Ni2InSb in Pmma by DFT-PBE => frequency of the lowest Γ-point optical mode (negative values denote imaginary frequencies) 59.79 cm^-1